Compound; System; Method; Remark; Trap energy ET − EV for the +1/0 transition, with respect to the a-Al2O3 valence band [eV]
oxygen vacancy near the a-Al2O3/a-SiO2 interface; interface 2, depth 0.5 Å into a-Al2O3, 3 aluminum neighbors; DFT (r2SCAN); "one site in one model; a metastable level in HSE06; includes a wider rearrangement of the stack; not converged with the cell's size; the same calculation in HSE06 missed its lab check"; 2.12